First-principles data

r²SCAN gives Sc₅SbBi₄ (space group #71) a density of states within about 0.2 eV of the Fermi level of 0.157 states/eV per atom. vdW-DF3-opt1 predicts that HfIrCu (space group #63) (-0.8% biaxial strain in the (010) plane) has a density of states within about 0.2 eV of the Fermi level of 0.543 states/eV per atom, an energy relative to the unstrained cell of 2.180 meV/atom and a mean in-plane stress, positive in tension of -2.327 GPa. LDA gives Ir4GeSi (space group P4mm) a density of states within about 0.2 eV of the Fermi level of 1.037 states/eV per atom. HISS predicts that fluorite-type LaH₂ has a density of states within about 0.2 eV of the Fermi level of 0.242 states/eV per atom and a mean Fermi velocity of 6.647 10⁵ m/s. TM predicts that NiCuTe (space group #216) (at 10 GPa) has a density of states within about 0.2 eV of the Fermi level of 0.441 states/eV per atom and a mean Fermi velocity of 6.913 10⁵ m/s. HSE gives cubic ZrN (-2.4% uniaxial strain along [001]) a density of states within about 0.2 eV of the Fermi level of 0.268 states/eV per atom, a mean Fermi velocity of 12.19 10⁵ m/s, an energy relative to the unstrained cell of 13.52 meV/atom and a uniaxial stress, positive in tension of -15.40 GPa. HSE12 predicts that RuCoAl (space group Cmcm) (+1.6% biaxial strain in the (001) plane, other dimensions held) has a density of states within about 0.2 eV of the Fermi level of 0.233 states/eV per atom, a spin polarisation near the Fermi level of -1.91 %, a largest spin moment on one atom of 2.345 μB, an energy relative to the unstrained cell of 8.488 meV/atom and a mean in-plane stress, positive in tension of 6.272 GPa. LDA+SOC gives Ta₂NbWCu₂ (space group #65) (on the lattice of Ta2NbWRu2) a density of states within about 0.2 eV of the Fermi level of 0.626 states/eV per atom. HSEsol predicts that MgPd₅ (space group #189) (on the lattice of RuPd5) has a density of states within about 0.2 eV of the Fermi level of 0.709 states/eV per atom. r²SCAN gives FeCo₃Pt₂ (space group #10) (remark: doubtful: the cells may differ in a second way, such as a distortion that only some of them made, so their differences needn't come from the stated change) a density of states within about 0.2 eV of the Fermi level of 0.721 states/eV per atom and a spin polarisation near the Fermi level of -65.16 %. HSE predicts that In4Sn (space group C2/m) (+0.75% biaxial strain in the (001) plane) has a density of states within about 0.2 eV of the Fermi level of 0.421 states/eV per atom, an energy relative to the unstrained cell of 0.851 meV/atom and a mean in-plane stress, positive in tension of 0.654 GPa. rMGGAC gives ordered ZnTe₀.₂₅Se₀.₇₅ (space group #221) a density of states within about 0.2 eV of the Fermi level of 0.263 states/eV per atom. rMS-RPBEl gives Heusler ScCu₂In (space group #225) a density of states within about 0.2 eV of the Fermi level of 0.360 states/eV per atom and a mean Fermi velocity of 6.351 10⁵ m/s. r2SCAN+SOC gives CaRu₂GeAs (space group #107) (on the lattice of SrRu2GeAs) a density of states within about 0.2 eV of the Fermi level of 0.528 states/eV per atom. r2SCAN+D3(BJ) predicts that 3R-TaS₂ (+2% biaxial strain in the (0001) plane) has a density of states within about 0.2 eV of the Fermi level of 0.806 states/eV per atom, a mean Fermi velocity of 2.480 10⁵ m/s, an energy relative to the unstrained cell of 13.13 meV/atom and a mean in-plane stress, positive in tension of 5.227 GPa. r²SCAN predicts that In₂Te (space group #164) has a density of states within about 0.2 eV of the Fermi level of 0.297 states/eV per atom and a mean Fermi velocity of 8.196 10⁵ m/s.